{"compound": "adsorbate-free α-Al₂O₃(0001)", "system": "reaction Al(CF3COO)* + CF3COOH(g) → Al(CF3COO)2* + H* (on O) at a top Al atom (originally bonded to 3 O), simulation cell with a 1.37 nm² cross-section parallel to the surface", "method": "RPBE//r2SCAN+rVV10", "remark": "not checked against measurements; a state may be metastable", "reaction energy of the ligand's uptake [eV]": -2.57}
{"compound": "amorphous-phase HfO₂, θ(F) = 6.7 nm⁻²", "system": "reaction HfCl3* + F* + SiCl4(g) → HfCl4* + SiFCl3(g) at a top Hf atom (originally bonded to 5 F and 1 O), simulation cell with a 1.19 nm² cross-section parallel to the surface", "method": "HSE06-D3(BJ)//r2SCAN+rVV10", "remark": "not checked against measurements; a state may be metastable; one patch of a glass that a learned potential made; the surface is metastable, as it has a lower form", "reaction energy of the ligand's uptake [eV]": -0.37}